Within r²SCAN+rVV10, the reaction SiH4(g) → SiH3* + H* (dissociative adsorption) at the two atoms of the upper terrace's last dimer (bare Si and bare Si) on otherwise H-covered Si(001)-2×1 with rebonded SB steps (4.73 nm² cell) is found to have a new Si-Si bond length in the product of 2.34 angstrom and a product-state bond length of the newly formed H–Si bond of 1.49 angstrom.

Ru(CH₃C(CH)C(CH₂)CH₃) on the Ru(0001) surface was studied in rev-vdW-DF2 (remark: this method missed its lab check), where its formation energy E_f with respect to solid ruthenium and gaseous CH₄ and H₂ equals 5.16 eV.

Within HSE, ZrO₂ in the polar orthorhombic Pca2_1 structure with Al replacing 6.25% and Y replacing 6.25% of the cations, charge-balanced by vacancies on 3.12% of the O sites (stress-free, one quasi-random Zr28Al2Y2O62 cell) (remark: not checked against measurements; a more distorted form of the stress-free polar phase is lower) is found to have a one third of the trace of the optical dielectric tensor of 4.48.

The recoil ejection of O from the surface of initially bare TiN(100), then modified (N replaced by 2 O: 8.4 per nm²) (kick along the outward normal to the O atom, which has 2 O-Ti bonds to the surface and is outermost, 0.71 nm² cell at 0 K, one trajectory after a recoil of 11.01 eV) was studied in r²SCAN molecular dynamics, where its oxygen height increase Δh at 4.76 fs equals 0.54 angstrom, its oxygen height increase Δh at 10.06 fs equals 1.07 angstrom, its oxygen height increase Δh at 15.39 fs equals 1.51 angstrom, its oxygen height increase Δh at 23.5 fs equals 2.04 angstrom, its oxygen height increase Δh at 33.53 fs equals 2.57 angstrom and its oxygen height increase Δh at 43.43 fs equals 3.00 angstrom.

the gas-phase reaction RhCp(CO)(SMe2) → RhCp(SMe2) + CO was studied in a collision-limit estimate on ωB97M-V//PBE0-D3(BJ) (remark: not checked against measurements; unsure, as CCSD(T) disagrees; a ground state's spin is unsure), where its maximum possible log10 k∞ at 200 °C, k∞ in s⁻¹ equals -3.9, its maximum possible log10 k∞ at 300 °C, k∞ in s⁻¹ equals 0.1 and its maximum possible log10 k∞ at 400 °C, k∞ in s⁻¹ equals 3.0.

Within r²SCAN-D4/SMD//B3LYP-D4, F⁻-mediated Si–Si scission of SiH₂(OH)-Si(SiH₃)₂GeH₃ (a cluster representing SiGe) in aqueous medium (3 further explicit waters, etchant at 1 mol/L, associative path) (remark: this method missed its lab check; the change with temperature is unreliable) is found to have a log10 of the per-bond transition state theory rate in s⁻¹ at 80 °C in 1 M etchant of 6.3.

Within GGA-PBEsol, Ir_4/α-cristobalite SiO₂(101) with 4.9 single Si–OH groups per nm² (lowest form found, unreacted with the surface) (remark: the same calculation in r2SCAN+rVV10 missed its lab check; may include a change of the surface itself; rests on an intact structure that is metastable against reacting with the surface) is found to have an Eb/n relative to isolated adatoms (positive = attractive) of 2.52 eV and a detachment energy of one atom to an isolated adatom of 4.14 eV.

dissociative electron capture by gaseous CoCl(OH) to give Co(OH) + Cl⁻ was studied in CCSD(T)//ωB97X-D3(BJ) (remark: not checked against measurements), where its 0 K thermochemical limit for the reaction equals 1.06 eV.

Within r²SCAN+rVV10, Ge-doped monoclinic ZrO₂ (P21/c) with 12.5% of the cations substituted and the dopants clustered on neighboring sites (stress-free, Zr28Ge4O64 cell) (remark: the monoclinic phase is strongly distorted) is found to have an effective coordination number of Ge of 5.6, an average length of bonds to Ge of 1.921 angstrom, an effective coordination number of Zr of 6.4, an average length of bonds to Zr of 2.127 angstrom, an effective coordination number of O of 3.2 and an average length of bonds to O of 2.096 angstrom.

L12 NbZn3 [Pm-3m] was studied in RPBE (remark: not checked against measurements), where its AFS (sum of spin-up and spin-down) equals 19.9 Å⁻², its average Fermi velocity equals 5.95 ×10⁵ m/s and its Fermi-level DOS per atom equals 0.364 states/(eV atom).

Within one-shot HSE06 on r²SCAN+rVV10 orbitals and geometries, a free-standing (001) slab of polar orthorhombic (Pca21) HfO₂ with 12 cation layers (polar axis c, with 2 H2O taken up on each face and 1 × (H⁺ taken off on the positive face and H⁺ added on the negative face) per 26 Å² cell) (remark: this method missed its lab check; sensitive to the arrangement of H; the k-mesh can miss a band edge) is found to have an IP (bulk VBM, P⁺ surface) of 7.10 eV and a bulk-referenced ionization potential of the negatively polarized surface of 5.79 eV.

Within ωB97X-D3(BJ), gaseous ReF5 (name: rhenium pentafluoride) is found to have a zero-point energy of 0.309 eV, an ω_min (harmonic) of 155 cm^-1 and a highest normal-mode frequency (harmonic) of 768 cm^-1.